formula; case; method; remark; stable charge state across the a-In3GaZn2O8 band gap [e]
In_i near the a-HfO2/a-In3GaZn2O8 interface; 6.2 Å into the amorphous In3GaZn2O8 from interface 2, bonded to 6 O at charge +3; HISS; "one site in one model; shallow levels aren't counted; includes a wider rearrangement of the stack; the defect moves or rebonds away from this site"; 3